Simulation summary

Q: What does RPBE ΔSCF on r2SCAN+rVV10 geometries give for a C atom (bonded to 3 H and C) of intact adsorbed EtSH on bare Cu(111) (coverage 1.14 per nm²) (remark: not checked against measurements; the hole is probably overscreened in this small cell)?
A: The core-level C 1s binding-energy shift (relative to C bonded to 3 H and C in gaseous EtSH, after adding the adsorbate-free surface's work function) is -1.09 eV.

Task: estimate the r2SCAN meta-GGA result for an O atom (neighbours In at 2.10 Å (which has 4 O), In at 2.12 Å (5 O), In at 2.16 Å (5 O); 2.36 Å from the defect) at interstitial H (charge 0; as H on metal; nearest metals In at 2.3 Å, Ga at 3.1 Å, In at 3.1 Å, Zn at 3.2 Å and In at 3.2 Å) in a-InGaZnO₄ at a low density of 5.24 g/cm³ (remark: a learned potential made the glass; this form is never the stable one in HSE06).
Answer: net s spin on the atom (in its PAW sphere) 0.003 electrons and net p spin on the atom (in its PAW sphere) 0.061 electrons